DFT results

| crystal | symmetry | case | method | energy relative to the unstrained cell [meV/atom] | shear stress [GPa] |
|---|---|---|---|---|---|
| SnTi<sub>3</sub> | Pm-3m | applied [110]–[001] shear of +3.38% | PET-MAD-S 1.6 (machine-learned potential) | 3.963 | 2.146 |